DFT results

| Crystal | Symmetry | Method | Remark | Net magnetic moment [μB per atom] |
|---|---|---|---|---|
| Al$_3$LaN$_4$ | P3$_1$21, trigonal | r2SCAN | - | 0.0 |
| Ti$_2$LaLiTe$_6$ | Cmc2$_1$, orthorhombic | r2SCAN | - | 0.0 |
| HfNbONS2 | R3m | r2SCAN+rVV10 | - | 0.0 |
| Hf3TiNi4Ge4 | P-43m | r2SCAN | - | 0.0 |
| Ca9Pd | P-31m | r2SCAN | - | 0.0 |
| WErB$_4$ | P6/mmm, hexagonal | r2SCAN | 4f moments left out | 0.0 |
| Ti$_4$LaSr$_3$N$_8$ | Cmm2, orthorhombic | r2SCAN | - | 0.0 |
| BeCd2ZnAs8 | P-1 | r2SCAN+rVV10 | - | 0.0 |
| Ni$_2$Nb$_7$Sc | P4/mmm, tetragonal | r2SCAN | - | 0.0 |
| Cu$_2$Cs$_2$SiTe$_4$ | Ibam, orthorhombic | HSE06 | - | 0.0 |
| Al$_6$Mn$_3$C$_2$ | I4/mmm, tetragonal | r2SCAN | the magnetic order is undecided | 0.0 |
| Mg$_2$YBaLi$_3$Sb$_4$ | P2$_1$/m, monoclinic | r2SCAN | - | 0.0 |